DFT results

Calculations on hexagonal B₂BeCo₃Ti₃ [#189] with PBEsol yield a heat of formation of -0.67 eV per atom. With r²SCAN, we obtain for TiVOs6B16 [Amm2] a magnetization M of 0.00 μ_B/atom. With r²SCAN+rVV10, we obtain for triclinic AsF₆NO [#1] a mass per unit volume of 3.34 g/cm^3, an E_compound − E_competing phases of -76 meV/atom and a cohesive energy per atom of 3.59 eV per atom. Calculations on Cu3TaTe4 [P-43m] with HSE06 with spin-orbit coupling where it matters, over all directions yield a conduction-band effective mass of 1.42 m₀. With r²SCAN, we obtain for orthorhombic HgK₂Sn [#63] a mass per unit volume of 4.39 g/cm^3, an E_compound − E_competing phases of -11 meV/atom and a cohesive energy per atom of 1.69 eV per atom. With r²SCAN, we obtain for Pt2Ga3Ge [Pnma] a computed Eg of 0.00 eV. Calculations on tetragonal AgAlAs₄Si₂ [#82] (temperature: 300, grain: 50, mass of: Ag, mass: 300.0) with Boltzmann equation in the hybrid HSE06, with Ag's mass set to 300 yield a coherence fraction κC/κL at 300 K (HSE06 phonon BTE, one element's mass changed) of 0.89 %, a four-phonon scattering fraction for heat-carrying phonons at 300 K (BTE, HSE06, one element's mass changed) of 13.5 %, a median mean free path for heat conduction at 300 K from the phonon Boltzmann equation with HSE06 and a modified mass for one element of 196.1 nm, a HSE06 phonon BTE thermal conductivity in the a direction at 300 K with a modified mass for one atomic species of 9.17 W m⁻¹ K⁻¹, a lattice thermal conductivity along the b axis at 300 K from the Boltzmann transport equation in HSE06 with the atomic mass of one element changed of 9.17 W m⁻¹ K⁻¹ and a c-axis κL at 300 K (HSE06, phonon BTE, one element's mass modified) of 7.94 W m⁻¹ K⁻¹. Calculations on MoGe [Pnma] with r²SCAN yield a magnetization M of 0.00 μ_B/atom.